DFT results

Within r2SCAN+D3(BJ), a sheet of V2Pt3Se5Te5 (Cm) (1 layer) is found to have a net magnetic moment μ of 0.14 μB per atom.

Within DFT-r2SCAN, an Al-on-Zn substitution (site 2 of 2) in ordered Cd0.5Zn0.5O (P2, #3) (1 in 6) is found to have a unit-cell edge length a of 4.959 Å, a b-axis length of 4.828 Å, a unit cell dimension c of 7.355 Å, an average of the 4 shortest interatomic distances from the doping site of 1.789 Å and a ΔV_atom/V_atom of -1.039 %.

Within DFT-r2SCAN, Rh2Ta (Pnma, #62) is found to have a formation energy of -0.62 eV per atom.

A slab model of the (110) surface of Cu4Pd4Mn (about 11 Å thick (on the ordered crystal's own axes), with Ag for the outermost Cu) was studied in DFT-PBEsol, where its net magnetic moment μ equals 0.48 μB per atom.